{"compound": "Sc2SnTe4", "space_group": "C2/m, no. 12", "method": "r2SCAN+rVV10", "remark": "may be too low, without LO-TO splitting", "highest phonon frequency [cm-1]": 255}
{"compound": "Ca2ZnBiN", "space_group": "P4/mmm", "method": "r2SCAN meta-GGA", "highest phonon frequency [cm-1]": 467, "mean phonon frequency [cm-1]": 184, "Debye temperature of the mean phonon frequency [K]": 353, "widest phonon gap [cm-1]": 0, "zero point energy [meV/atom]": 34.2, "isochoric specific heat at 298 K [J/(g K)]": 0.312}
{"compound": "Ba4HfO6", "space_group": "R-3c", "method": "r2SCAN meta-GGA", "highest phonon frequency [cm-1]": 587, "mean phonon frequency [cm-1]": 228, "Debye temperature of the mean phonon frequency [K]": 438, "widest phonon gap [cm-1]": 70, "zero point energy [meV/atom]": 42.4, "isochoric specific heat at 298 K [J/(g K)]": 0.293}
{"compound": "LaCO", "space_group": "C2/m", "method": "r2SCAN meta-GGA", "highest phonon frequency [cm-1]": 1923, "mean phonon frequency [cm-1]": 338, "Debye temperature of the mean phonon frequency [K]": 649, "widest phonon gap [cm-1]": 1395, "zero point energy [meV/atom]": 62.9, "isochoric specific heat at 298 K [J/(g K)]": 0.371}
{"compound": "BaSe2F10", "space_group": "C2/c, no. 15", "method": "r2SCAN+rVV10", "highest phonon frequency [cm-1]": 662, "highest longitudinal phonon frequency at gamma [cm-1]": 662, "mean phonon frequency [cm-1]": 275, "Debye temperature of the mean phonon frequency [K]": 527, "widest phonon gap [cm-1]": 26, "zero point energy [meV/atom]": 51.1}
{"compound": "YMoN3", "space_group": "P2_1/m, no. 11", "method": "r2SCAN meta-GGA", "highest phonon frequency [cm-1]": 1000, "highest longitudinal phonon frequency at gamma [cm-1]": 998, "mean phonon frequency [cm-1]": 394, "Debye temperature of the mean phonon frequency [K]": 756, "widest phonon gap [cm-1]": 22, "zero point energy [meV/atom]": 73.3}
{"compound": "InGeWO6", "space_group": "P4_2nm, no. 102", "method": "r2SCAN+U", "highest phonon frequency [cm-1]": 836, "mean phonon frequency [cm-1]": 392, "Debye temperature of the mean phonon frequency [K]": 752, "widest phonon gap [cm-1]": 22, "zero point energy [meV/atom]": 72.9, "isochoric specific heat at 298 K [J/(g K)]": 0.352}
{"compound": "NaBaP3O6N3H3", "space_group": "C2/m, no. 12", "method": "r2SCAN meta-GGA", "highest phonon frequency [cm-1]": 3453, "highest longitudinal phonon frequency at gamma [cm-1]": 3453, "mean phonon frequency [cm-1]": 709, "Debye temperature of the mean phonon frequency [K]": 1360, "widest phonon gap [cm-1]": 1929, "zero point energy [meV/atom]": 131.8}
{"compound": "Nd3CuSiS7", "space_group": "P6_3, no. 173", "method": "r2SCAN meta-GGA", "highest phonon frequency [cm-1]": 567, "highest longitudinal phonon frequency at gamma [cm-1]": 567, "mean phonon frequency [cm-1]": 218, "Debye temperature of the mean phonon frequency [K]": 418, "widest phonon gap [cm-1]": 96, "zero point energy [meV/atom]": 40.6}
{"compound": "Cs3NaMo2O8", "space_group": "P-3m1, no. 164", "method": "r2SCAN meta-GGA", "highest phonon frequency [cm-1]": 930, "highest longitudinal phonon frequency at gamma [cm-1]": 930, "mean phonon frequency [cm-1]": 291, "Debye temperature of the mean phonon frequency [K]": 558, "widest phonon gap [cm-1]": 452, "zero point energy [meV/atom]": 54.1}
{"compound": "thiospinel MnSc2S4", "method": "r2SCAN meta-GGA", "highest phonon frequency [cm-1]": 390, "highest longitudinal phonon frequency at gamma [cm-1]": 388, "mean phonon frequency [cm-1]": 220, "Debye temperature of the mean phonon frequency [K]": 422, "widest phonon gap [cm-1]": 0, "zero point energy [meV/atom]": 40.9}
{"compound": "CaMn2Sb2", "space_group": "P-3m1", "method": "r2SCAN+rVV10", "highest phonon frequency [cm-1]": 223, "highest longitudinal phonon frequency at gamma [cm-1]": 223, "mean phonon frequency [cm-1]": 138, "Debye temperature of the mean phonon frequency [K]": 265, "widest phonon gap [cm-1]": 8, "zero point energy [meV/atom]": 25.7}
{"compound": "KYW2O8", "space_group": "C2/c", "method": "r2SCAN meta-GGA", "highest phonon frequency [cm-1]": 949, "highest longitudinal phonon frequency at gamma [cm-1]": 945, "mean phonon frequency [cm-1]": 369, "Debye temperature of the mean phonon frequency [K]": 708, "widest phonon gap [cm-1]": 70, "zero point energy [meV/atom]": 68.7}
{"compound": "Ga2AlN3", "space_group": "Imm2, no. 44", "method": "r2SCAN meta-GGA", "highest phonon frequency [cm-1]": 815, "highest longitudinal phonon frequency at gamma [cm-1]": 815, "mean phonon frequency [cm-1]": 458, "Debye temperature of the mean phonon frequency [K]": 879, "widest phonon gap [cm-1]": 75, "zero point energy [meV/atom]": 85.2}
{"compound": "NiCrO4·H2O", "space_group": "C2/c", "method": "r2SCAN+U", "highest phonon frequency [cm-1]": 3338, "highest longitudinal phonon frequency at gamma [cm-1]": 3338, "mean phonon frequency [cm-1]": 700, "Debye temperature of the mean phonon frequency [K]": 1342, "widest phonon gap [cm-1]": 1617, "zero point energy [meV/atom]": 130.1}
{"compound": "Ca2InNbO6", "space_group": "P21/c", "method": "r2SCAN meta-GGA", "highest phonon frequency [cm-1]": 775, "mean phonon frequency [cm-1]": 329, "Debye temperature of the mean phonon frequency [K]": 630, "widest phonon gap [cm-1]": 97, "zero point energy [meV/atom]": 61.1, "isochoric specific heat at 298 K [J/(g K)]": 0.517}